DFT results

Calculations on a (10-10) slab of PdCrAs (P-62m) (d_slab = 16.8 Å) with PET-OMat-S (machine-learned potential) yield a specific surface energy of 0.89 J/m2. Calculations on the Sb_Se defect (site 1 of 2) in ordered Mg0.125Cd0.875Se0.375Te0.625 (Cm) (substituted fraction x = 1/6) with GGA-PBEsol yield a ΔE_sub of 2.08 eV. With HSE12, we obtain for a (10-10) slab of RuTa2N3 (P-62m) (d_slab = 4.4 Å) an electronic density of states near the Fermi level (within about 0.2 eV) of 0.420 states/eV per atom. With PET-OMat-S (machine-learned potential), we obtain for Al substituting for Cd (site 2 of 2) in Ba2Cd2As3 (C2/m) (1 in 12) a ΔE_sub of -0.15 eV. Calculations on the (001) surface of Ni4Al (Imma) (11.9 Å film) with r²SCAN (remark: doubtful) yield a specific surface energy of 2.28 J/m2. Calculations on a (110) slab of Au2Ba8P (C2/m) (d_slab = 15.9 Å) with GGA-PBEsol yield an electronic density of states near the Fermi level (within about 0.2 eV) of 1.110 states/eV per atom. Calculations on Ni4AuS8 (F-43m) with r2SCAN+rVV10 yield an electronic density of states near the Fermi level (within about 0.4 eV) of 0.508 states/eV per atom. With GGA-PBEsol, we obtain for Ga4ZnMn5 (P4/mmm) an electronic density of states near the Fermi level (within about 0.4 eV) of 0.573 states/eV per atom, a degree of spin polarisation around EF of -29.41 % and a largest atomic spin magnetic moment of 2.517 μB. With GGA-PBEsol, we obtain for the V_As^× defect (next to 4 Al) in ordered In0.25Al0.75P0.5As0.5 (P3m1) (periodic cell with 32 atoms) (remark: doubtful: the moment doesn't fit the electron count, so bands are partly filled on this k-mesh) a net magnetic moment of the simulation cell (spin only) of 0.778 μB and a largest atomic spin magnetic moment of 0.065 μB. With rev-vdW-DF2, we obtain for a (10-10) slab of Al2CuRu3 (P-3m1) (d_slab = 3.6 Å) a work function φ of 4.65 eV. With r²SCAN, we obtain for the O_i^× defect in AgRbSiF6 (P312) (periodic cell with 27 atoms) a net magnetic moment of the simulation cell (spin only) of 2 μB. Calculations on a two-dimensional crystal of MnSeF (P3m1) (thickness of 3 layers) with r2SCAN+rVV10 yield a cleaving energy of 0.31 J/m2. Calculations on a (11-20) slab of Zn2YbAs2 (P-3m1) (d_slab = 8.3 Å) with GGA-PBEsol yield a specific surface energy of 0.81 J/m2. With PET-OMat-S (machine-learned potential), we obtain for the V_In^× defect (site 3 of 3) in ordered In0.5Ga0.5Sb (Pm) (24-atom supercell, referenced to the pure elements) a ΔEf of 1.96 eV. With GGA-PBEsol, we obtain for a (100) slab of SnCaS2 (P4/nmm) (d_slab = 8.1 Å) an ionization energy of 4.80 eV. With rVV10, we obtain for the Co_i^× defect in Ga5CoU (P4/mmm) (periodic cell with 28 atoms) (remark: doubtful) a net magnetic moment of the simulation cell (spin only) of 6.707 μB. With DFT-LDA, we obtain for a (10-10) slab of PdCo5 (P-3m1) (d_slab = 4.4 Å) a net spin moment of 1.52 μB/atom. With r²SCAN, we obtain for a neutral H interstitial in RbCdInCl6 (P312) (27-atom cell) a net magnetic moment of the simulation cell (spin only) of 1 μB and a largest atomic spin magnetic moment of 0.333 μB. With DFT-LDA, we obtain for a (101) slab of manganese aluminum (P4/mmm) (d_slab = 8.5 Å) a work function φ of 4.71 eV. With GGA-PBEsol, we obtain for a (110) slab of Au3Pt (~8 Å slab cut parallel to {100} of the cubic parent structure, with Cu occupying the outermost Au sites) a theoretical VBM–CBM gap of 0.00 eV. Calculations on Sr substituting for La in CaLa2Pd3 (P4/mmm) (1 in 8) with HSE yield an electronic density of states near the Fermi level (within about 0.4 eV) of 0.464 states/eV per atom. Calculations on AgYSr2Se4 (P2/m) with GGA-PBEsol yield a theoretical largest spacing between adjacent energy levels near the Fermi level of 0.494 eV and a theoretical HOMO-LUMO energy gap ΔEHL of 0.494 eV. Calculations on FeCdC2O6 (R-3) with PBEsol+U yield a largest atomic spin magnetic moment of 3.756 μB. With r²SCAN, we obtain for AgTi2Zr3 (P4/mmm) a unit cell dimension a of 3.099 angstrom, a cell length c of 12.61 angstrom, a mass per unit volume of 6.542 g/cm³, an avg. NN distance rNN of 3.012 angstrom and a shortest interatomic contact of 2.987 angstrom. With HISS, we obtain for a (100) slab of Sc4SiPS2 (I-4m2) (d_slab = 5.2 Å) (remark: doubtful: it includes the strain energy of another functional's geometry) a specific surface energy of 0.81 J/m2. With r²SCAN, we obtain for a (010) slab of InPdPt (C2/m) (d_slab = 8.2 Å) an electronic density of states near the Fermi level (within about 0.2 eV) of 0.428 states/eV per atom. Calculations on a (010) slab of ordered Hg0.5Zn0.5S0.75Se0.25 (Cm) (d_slab = 10.0 Å) with r²SCAN yield an ionization energy of 5.98 eV. Calculations on GaAlInP2As (C2) with optB88-vdW yield an electron effective mass of 0.09 m_0. With DFT-LDA, we obtain for Mo substituting for Ta in B-Ta2O5 (C2/c) (12.5% Mo) a net magnetic moment of the simulation cell (spin only) of 1 μB and a largest atomic spin magnetic moment of 0.651 μB. With r²SCAN, we obtain for Br substituting for C in V2AlC MAX phase (P63/mmc) (1 in 8) a unit cell dimension a of 2.920 angstrom, a cell length c of 13.42 angstrom, a mean dopant-site bond length (CN = 6) of 2.345 angstrom and a ΔV_atom/V_atom of 4.782 %. With HSE, we obtain for the Zn_Al defect (site 1 of 2) in Al4TaTi3 (C2/m) (substituted fraction x = 1/16) a ΔE_sub of 0.60 eV. Calculations on Sn2Pb3SeTe4 (Imm2) with r2SCAN+rVV10 yield a mean atomic volume of 32.2 Å^3/atom.